First-principles data

Task: estimate the rev-vdW-DF2 result for the reaction HI* + Br* → HBr* + I* on Mo(110) precovered with 6.2 I per nm² (A = 1.12 nm²) (remark: this method missed its lab check on clean surfaces' barriers; only an estimate, as no saddle converged).
Answer: energy barrier measured from the isolated adsorbed reactants 1.64 eV, Ea,rev (from separately adsorbed products) 1.66 eV and ΔEa,app (covered − clean), with gas-phase reference states 2.66 eV

Task: estimate the HSE06 result for a vacancy of Ga next to interstitial H in zinc-blende GaP (F-43m) (in its lowest form at each charge) (remark: not checked against measurements).
Answer: relaxation volume for q = -2, EF at the VBM -6.8 Å^3, relaxation volume at charge -2, Fermi level at the bottom of the conduction band -0.5 Å^3, slope of defect formation energy vs. (001) biaxial tensile strain, charge state -2, Fermi level at VBM 42 meV/%, lowest slope of formation energy vs. tensile strain among defect orientations, uniaxial stress along [110], charge -2, Fermi level at the valence band maximum 12 meV/% and upper limit over orientations of the formation energy vs. tensile strain slope, uniaxial stress along [110], charge -2, Fermi energy at the valence band edge 29 meV/%

Q: What does r2SCAN-D4//ωB97X-D3(BJ) give for the gas-phase dissociation CBrI3 → CI3 + Br (remark: not checked against measurements)?
A: The bond strength (BDE, 0 K) is 1.98 eV.

Task: estimate the rev-vdW-DF2 with spin-orbit coupling result for MoS2 (5 ML, layer sequence AbA CaC AbA CaC AbA) (stacking sequence read from the bottom up, capital letters denote anions) (remark: not checked against measurements).
Answer: atom-averaged electrostatic potential of layer 2 minus that of layer 1 (counting from the bottom) 70.0 mV, atom-averaged electrostatic potential of layer 3 minus that of layer 2 (counting from the bottom) -60.0 mV, atom-averaged electrostatic potential of layer 4 minus that of layer 3 (counting from the bottom) 60.0 mV and atom-averaged electrostatic potential of layer 5 minus that of layer 4 (counting from the bottom) -70.0 mV

Task: estimate the LAK on r2SCAN geometries result for an O atom (bonded to 1 In, 1 Ga and 1 Zn; 3.74 Å from the defect) at interstitial H (charge -1; as H on metal; nearest metals Zn at 1.7 Å, Ga at 1.7 Å, Ga at 3.1 Å, Ga at 3.4 Å and Zn at 3.5 Å) in non-crystalline In–Ga–Zn oxide with [In]:[Ga]:[Zn] = 2:2:1 (remark: such values missed their lab check; a learned potential made the glass; usually not the lowest form at this charge).
Answer: NQCC C_Q for ¹⁷O 5.56 MHz

Task: estimate the ωB97M-V/SMD//B3LYP-D4 result for Ga-As bond oxidation in an aqueous medium with H2O2 as the oxidizing agent (GaAs represented by a GaCl2(H2O)-AsH2 cluster) (3 additional explicit water molecules, 1 M etchant, stepwise oxidation) (remark: this method missed its lab check; B3LYP-D4 and ωB97M-V disagree, so the saddle may be misplaced; probably too high, as this functional overestimates saddles with a long O-O bond; the metal has fewer neighbors than in many solids, so may react far more easily than its film; the metal may hold too few waters; ωB97M-V's barriers on metals are below measured ones).
Answer: overall free-energy barrier ΔG‡ (25 °C, largest climb from the reactants or any earlier minimum) 106.3 kJ/mol and per-bond log10 TST rate (rate in s⁻¹) for 1 M etchant at T = 25 °C -5.8

Task: estimate the rev-vdW-DF2 result for IrH_ad → Ir_ad + H_ad on IrAl (110) (Al/Ir termination) (remark: this method puts whole depositions too far uphill).
Answer: ΔE of reaction with adsorbates at infinite separation -0.10 eV

Q: What does optB88-vdW//rev-vdW-DF2 give for *Co(CH2CHCH) → *Co + *CH2CHCH on CoSi(100), Co/Si-terminated (remark: the same calculation in rev-vdW-DF2 missed its lab check)?
A: The activation energy from the adsorbed reactant is 1.40 eV.

Q: What does HSE06 give for the Ni_{Ga} defect in monoclinic gallium(III) oxide (charge -1, spin 1, on the Ga site with 6 O at a mean 2.00 Å, about Cs symmetry, nucleus: O with 3 Ga at 1.84 to 2.03 Å and 1 Ni at 2.13 Å, 2.13 Å from the atom with the most spin, mean of 2 alike)?
A: The smallest-magnitude principal value of the ¹⁷O hyperfine tensor is -15.1 MHz, the ¹⁷O A-tensor eigenvalue of intermediate magnitude is -15.1 MHz, the principal component of A(¹⁷O) with the largest absolute value is -26.9 MHz and the core spin-polarisation contribution to A_iso(¹⁷O) is 2.39 MHz.

Q: What does ωB97M-V//ωB97X-D3(BJ) give for gaseous AlH(NHtBu) (name: (tert-butylamido)hydridoaluminium) (remark: not checked against measurements)?
A: The IP_vert is 7.26 eV, the adiabatic ionization energy is 6.04 eV, the vertical electron affinity is 0.68 eV, the electron affinity (adiabatic) is 1.11 eV and the vertical detachment energy of the anion is 1.41 eV.

Task: estimate the r2SCAN + spin-orbit coupling result for Nb3Sb (Pm-3n) (r2SCAN structure).
Answer: average Fermi velocity 3.51 ×10⁵ m/s

Q: What does PBEsol on r2SCAN+rVV10 geometries give for a vacancy on the O sublattice at the 180° ferroelectric domain wall on (010) in polar orthorhombic (Pca2₁) HfO2 (with the tetragonal pattern reversed and the polar layers in register, which is locally Pbca, charge +2, defect at (0.25, 0.75, 0.25) of the non-polar parent's cell, 3-fold O site, one defect per 53 Å² of wall, wall moving with oxygen staying in its cation tetrahedron) (remark: not checked against measurements)?
A: The DW migration barrier, defect-free, same wall area is 1.937 eV.

Q: What does r2SCAN give for a Zn atom (bonded to 4 O at 1.87 to 2.14 Å) in low-density a-InGaZnO4 (ρ = 4.75 g/cm³) (quenched structure 4, no defects) (remark: such values missed their lab check; a learned potential made the glass)?
A: The zinc-67 quadrupolar coupling C_Q is 35.1 MHz and the electric field gradient asymmetry parameter is 0.78.

Task: estimate the transition-state theory on rev-vdW-DF2//r2SCAN+rVV10 result for the etch step I(g) → I (on the site's own Ge), with the surface's Ge-I parted (the first reaction of I• near the Ge-Si back bond of (*Si)GeI3) on H-terminated Si(111) with one H per top-layer Si atom (cell area 1.15 nm²) (remark: r2SCAN+rVV10 missed its lab check on barriers; a barrierless path may exist; another bond may react more easily; semilocal DFT tends to lower or remove radicals' barriers).
Answer: log10(k/s⁻¹) from the adsorbed state at 25 °C 2.6, log10(k/s⁻¹) from the adsorbed state at 250 °C 6.9 and log10(k/s⁻¹) from the adsorbed state at 600 °C 9.2

Task: estimate the CCSD(T)//ωB97X-D3(BJ) result for the gas-phase dissociative ionization e⁻ + AsH2Et → AsH2 + C2H5⁺ + 2 e⁻ (remark: not checked against measurements).
Answer: thermochemical threshold at 0 K 10.63 eV

Task: estimate the optB88-vdW//rev-vdW-DF2 result for the reaction 3 Ir(Me-amd)(CO)2(g) + 10 SiH2I2(g) → Ir3Si5(s) + 5 SiI4(g) + 3 CH3CHNCH3(g) + 3 CH2NH(g) + 6 CO(g) + 17/2 H2(g) (Me-amd: N,N'-dimethylacetamidinate) (remark: this method missed its lab check, putting depositions too far uphill).
Answer: electronic energy change of the reaction, ΔE 1.64 eV, Gibbs free energy change at 200 °C for gaseous reactants and products each at 1 bar -5.81 eV, Gibbs free energy change at 300 °C for gaseous reactants and products each at 1 bar -7.20 eV and Gibbs free energy change at 400 °C for gaseous reactants and products each at 1 bar -8.60 eV

Task: estimate the BEEF-vdW on rescaled rev-vdW-DF2 geometries result for near-surface diffusion of atomic B into the Rh(111) slab (B coverage 1.8 atoms/nm², from the most stable surface site to the most stable subsurface site up to 2.15 Å deep) (remark: not checked against measurements).
Answer: overall energy barrier without zero-point correction 1.10 eV

Task: estimate the scalar-relativistic r2SCAN result for a pair of neutral Mn and Kr atoms in vacuum (lowest electronic state found, positive when Kr carries the partial positive charge).
Answer: dipole moment at a separation of 2 Å 3.75 D, dipole moment at a separation of 2.2 Å 3.56 D, dipole moment at a separation of 2.4 Å 3.22 D, dipole moment at a separation of 2.6 Å 2.76 D, dipole moment at a separation of 2.8 Å 2.25 D and dipole moment at a separation of 3 Å 1.75 D

Task: estimate the ωB97M-V/SMD//B3LYP-D4 result for Si nitride Si-N bond cleavage by NH2O⁻ (Si(NH2)3-NH2 cluster, aqueous phase) (3 extra explicit H2O, [etchant] = 1 M, associative pathway) (remark: this method missed its lab check; ωB97M-V's Si-N barriers are far below those from measured etch rates).
Answer: overall free-energy barrier ΔG‡ (25 °C, largest climb from the reactants or any earlier minimum) 51.8 kJ/mol, per-bond log10 TST rate (rate in s⁻¹) for 1 M etchant at T = 25 °C 3.7 and common logarithm of the per-bond second-order rate constant k2 in L mol⁻¹ s⁻¹ (Eyring theory, 25 °C, infinite dilution) 3.7

Q: What does ωB97M-V/SMD//B3LYP-D4 give for peracetic acid (PAA) oxidation of the Si–Si bond of the Si model cluster SiH(SiH3)2–SiH3 in aqueous solution (oxidation by a one-step mechanism, 1 mol dm⁻³ etchant, 3 explicit water molecules added) (remark: this method missed its lab check; the change with temperature is unreliable)?
A: The overall free-energy barrier ΔG‡ (80 °C, largest climb from the reactants or any earlier minimum) is 118.3 kJ/mol and the per-bond log10 TST rate (rate in s⁻¹) for 1 M etchant at T = 80 °C is -4.6.

Q: What does ωB97M-V//PBE0-D3(BJ) give for the gas-phase reaction Nb(CH3)3Cl2 → Nb(CH3)2Cl2 + CH3 (remark: not checked against measurements)?
A: The ΔHr(T = 298 K) is 188.7 kJ/mol.

Task: estimate the transition-state theory on HSE06-D3(BJ)//r2SCAN+rVV10 result for the reaction O-H* + MoO2Cl2 → O-MoO2Cl* + HCl (first ligand exchange) on 4H-SiC(0001), with one OH on each top Si atom (surface supercell of 0.98 nm²) (remark: r2SCAN+rVV10 missed its lab check on barriers; a higher saddle may lie on the way; on the hexagonally stacked one of this polytype's two terraces).
Answer: log₁₀ of the rate of crossing the barrier from the gas, per free site, in s⁻¹, at p = 1 Torr and T = 100 °C -2.7, log₁₀ of the rate of crossing the barrier from the gas, per free site, in s⁻¹, at p = 1 Torr and T = 200 °C -2.3, log₁₀ of the rate of crossing the barrier from the gas, per free site, in s⁻¹, at p = 1 Torr and T = 300 °C -2.1, log₁₀ of the rate of crossing the barrier from the gas, per free site, in s⁻¹, at p = 1 Torr and T = 400 °C -1.9, log10(k/s⁻¹) from the adsorbed state at 100 °C 2.8 and log10(k/s⁻¹) from the adsorbed state at 200 °C 4.5

Task: estimate the transition-state theory on rev-vdW-DF2//r2SCAN+rVV10 result for the reaction Hf(NMe2)4 → Hf(NMe2)3* + NMe2* (Hf(NMe2)4 = tetrakis(dimethylamido)hafnium) at a full inhibitor layer of 3-hexyne (bound by hexyne → C6H9* + ½ H2; 3.4 per nm²), less one molecule per cell, on clean Co(0001) (1.47 nm² slab cell, gas phase at 10 Pa) (remark: not checked against measurements; from a constrained structure, not a true saddle; the product can fall back, so it assumes a further step that takes 1 s; with estimated vibrations).
Answer: common logarithm of the net per-site reaction rate in s⁻¹ at 150 °C, competition from other reactions ignored -28.7, common logarithm of the net per-site reaction rate in s⁻¹ at 250 °C, competition from other reactions ignored -26.7 and common logarithm of the net per-site reaction rate in s⁻¹ at 350 °C, competition from other reactions ignored -25.4

Task: estimate the r2SCAN result for the Mn-F complex (substitutional Mn and off-center substitutional F on two Al sites) in cubic aluminum (No. 225) (supercell of 108 sites, pair distance 3.32 Å, ideal sites 2.82 Å apart, 1 shared host neighbour, F with 3 neighbouring Al).
Answer: Mn magnetic moment 3.37 μ_B and F magnetic moment 0.00 μ_B

Task: estimate the PBEsol with a finer k-mesh on r2SCAN+rVV10 geometries result for a shorted capacitor of polar (Pca21) Hf0.5Zr0.5O2 (001) between Mo(110) electrodes (8 cation planes thick, ordered alloy, bcc Mo strained to fit the film, abrupt single-domain model, polarization counted from cubic fluorite, with 1 O removed for each outermost cation at its top interface, at the bottom electrode) (remark: the same calculation in r2SCAN+rVV10 missed its lab check; includes any change in the interface's bonding).
Answer: change in electron Schottky barrier height on polarization reversal (P away from minus toward the electrode) -0.08 eV

Task: estimate the r2SCAN+rVV10 result for a freestanding (101)-oriented ZrO2 thin film 6 cation layers thick, cut from the ferroelectric orthorhombic Pca2_1 phase (polar along c, each face carrying 3 H2O per 37 Å² cell, with 1 H⁺ fewer on the positive face and 1 more on the negative face) (remark: not checked against measurements).
Answer: interlayer relaxation between cation layers 1 and 2 relative to the bulk (numbered from the positive polar surface) -6.7 %, interlayer relaxation between cation layers 2 and 3 relative to the bulk (numbered from the positive polar surface) 2.5 %, interlayer relaxation between cation layers 3 and 4 relative to the bulk (numbered from the positive polar surface) 0.5 %, interlayer relaxation between cation layers 4 and 5 relative to the bulk (numbered from the positive polar surface) -0.8 % and interlayer relaxation between cation layers 5 and 6 relative to the bulk (numbered from the positive polar surface) -0.5 %

Task: estimate the optB88-vdW//rev-vdW-DF2 result for cyclo[C(CCH3)CCHCHCH]* → cyclo[C(CCH2)CCHCHCH]* + H* on the Si-terminated (111) surface of NiSi2 (remark: not checked against measurements).
Answer: ΔE of reaction with adsorbates at infinite separation 0.46 eV

Task: estimate the ωB97M-V//ωB97X-D3(BJ) result for the gas-phase dissociation AlMe2(NEt2)⁻ → AlMe2 + NEt2⁻ (remark: not checked against measurements; the ion is at best metastable).
Answer: fragmentation energy at 0 K 3.11 eV

Task: estimate the r2SCAN result for amorphous In-W oxide (In:W = 14:1) (remark: a learned potential made the glass; not checked against measurements).
Answer: average In–O bond distance 2.193 Å, average W–O bond distance 1.941 Å, mean CN(In) 5.66, mean CN(W) 5.88 and mean CN(O) 3.55

Task: estimate the r2SCAN+rVV10 result for 2,2,6,6-tetramethyl-3,5-heptanedione (enol) adsorbed on Ru(0001), with a full layer of H in fcc hollows (molecularly adsorbed at 0.63 per nm²).
Answer: sum of the net atomic Bader charges over the adsorbate -0.03 e and adsorbate-induced work function change -0.50 eV

Task: estimate the HSE06 result for D03 LaMg3 (r²SCAN geometry).
Answer: G/A (ballistic) across (001) 0.413 ×10¹⁵ S/m², G/A (ballistic) across (110) 0.432 ×10¹⁵ S/m² and G/A (ballistic) across (111) 0.438 ×10¹⁵ S/m²

Q: What does transition-state theory on rev-vdW-DF2//r2SCAN+rVV10 give for the reaction [C5H7O2]* + Ta(NMe2)5 → NMe2* + [C5H7O2]Ta(NMe2)4* (Ta(NMe2)5 = pentakis(dimethylamido)tantalum) at a full inhibitor layer of acetylacetone (enol) (bound by Hacac → C5H7O2* + ½ H2; 2.7 per nm²) on clean Cu(111) (1.48 nm² slab cell, gas phase at 10 Pa) (remark: not checked against measurements; from a constrained structure, not a true saddle; with estimated vibrations)?
A: The log k (base 10, k in s⁻¹) for the surface reaction from the adsorbed state at 250 °C is -0.3.